Calculated properties

otherwise unpassivated Si(001)-(2×1), reaction Br* + H* → HBr(g) (recombinative desorption) at facing atoms of two dimer rows (Si-Br and Si-H), 2.36 nm² supercell | HSE06-D3(BJ)//r2SCAN+rVV10 (remark: r2SCAN+rVV10 missed its lab check on barriers; a spin crossing wasn't calculated; a state with two lone dangling bonds may have a lower, spin-polarized form; no saddle was found) | activation energy: 2.72 eV
hydroxylated monoclinic HfO2(-111), with 2.3 terminal OH and 2.3 bridging OH per nm², reaction O-H* + O-Hf(NEtMe)3* → (O)2Hf(NEtMe)2* + HNEtMe (later ligand exchange; following O-H* + Hf(NEtMe)4 → O-Hf(NEtMe)3* + HNEtMe; the grafted Hf is bonded to two O of the surface), 1.31 nm² cell | rev-vdW-DF2//r2SCAN+rVV10 (remark: r2SCAN+rVV10 missed its lab check on barriers; a higher saddle may lie on the way) | activation energy: 1.03 eV | E_a,rev (from adsorbed products): 0.47 eV | energetic span of the reaction path, desorption included (largest rise from any state to a later one): 1.32 eV
non-crystalline Hf2Si2O5N2, reaction Hf-N + NH3 → Hf-NH2 + H-N of one molecule with one Hf-N bond, for a representative 2 Å Hf–N bond, attacked Hf coordinated by 5 O and 1 N, leaving N by 2 Si and 1 Hf at 100° and 139° to the bond | PBE0-D3(BJ) on r2SCAN+rVV10 geometries (remark: barely checked against measurements; a learned potential made the glass; other bonds change too; probably about 0.2 eV too low, to judge by coupled cluster on molecules; the search is unsure in glasses with a metal; includes the molecule's move from another atom, where it may react more easily; the attacked bond doesn't fully break; a higher saddle may lie on the way) | E_act with respect to the molecule's most favorable state next to the bond: 1.43 eV
hydroxylated α-Al2O3(0001) with 15.3 bridging OH/nm², reaction O-H* + SiCl4 → O-SiCl3* + HCl (first ligand exchange), 1.37 nm² supercell | rev-vdW-DF2//r2SCAN+rVV10 (remark: r2SCAN+rVV10 missed its lab check on barriers) | E_a from the adsorbed state: 0.76 eV | apparent barrier referenced to separated reactants: 0.36 eV | energetic span of the reaction path, desorption included (largest rise from any state to a later one): 0.76 eV